Computed values

formula & space group & case & functional & surface energy per unit area [J m-2] \\
\hline
CaHf3B8 & P6/mmm & (21-31) surface & r²SCAN & 2.84 \\